Simulation summary

compound & symmetry & system & method & remark & result \\
\hline
LaVO₃ & #167 & on the lattice of LaNiO3 & PBEsol+U & - & magnetic moment 0.40 Bohr magnetons per atom \\
CrF₂ & #14 & +1.5% uniaxial strain along [100] & LAK & - & electron effective mass 2.56 m₀ \\
Sb2TiFeO6 & Pmm2 & - & GGA-PBEsol & not the ground state & calculated E_gap 0.00 eV \\
cubic CsPbBr3 & Pm-3m & - & SevenNet-l3i5 (machine-learned potential) & without LO-TO splitting & highest Γ-point phonon frequency 74 cm-1 \\
SrFe₂As₄ & #70 & - & GGA-PBE & - & largest on-site spin moment 0.000 μB \\
ScAgSe₂ & #19 & on the lattice of LuAgSe2 & HSE & - & calculated E_gap 1.80 eV \\
ordered Zr₀.₅Ti₀.₅SnS₄ & - & two-dimensional crystal & DFT-LDA & - & E_vac − E_CBM 6.59 eV \\
InMnO₃ & #194 & -1.6% biaxial strain in the (0001) plane & HSE & not the ground state & calculated E_gap 0.00 eV \\